Calculated properties

compound	symmetry	functional	result
RhO(OH) (rhodium(III) oxide hydroxide)	Pmn21	HSE	theoretical Eg 2.80 eV
C10H8O4	P-1	HSE	theoretical smallest valence-to-conduction band separation at the same k-point 2.73 eV; theoretical band gap with SOC 2.73 eV